Simulation summary

Task: estimate the r2SCAN+rVV10 result for bis(ethylcyclopentadienyl)ruthenium adsorbed on a full inhibitor layer of hexamethyldisilazane (bound by SiMe3(NHSiMe3) + H* → SiC3H9* + SiC3H11N; 2.8 per nm²) on amorphous SiO2 with 4.1 OH/nm² (cell footprint 1.45 nm²) (remark: not checked against measurements; one patch of a glass that a learned potential made; the slab has a lower form).
Answer: adsorption energy for molecular (undissociated) adsorption, negative if favourable -0.61 eV